H/Re(0001) (single adatom) by r²SCAN+rVV10 -> distance to the nearest Re atom (at its lowest site) 1.94 Å, height above the clean surface's outermost atom (at its lowest site) 1.07 Å, Bader charge (at its lowest site) -0.39 e, magnitude of its Hirshfeld spin moment (at its lowest site) 0.00 μB, energy in the hcp hollow less that in the fcc hollow -0.024 eV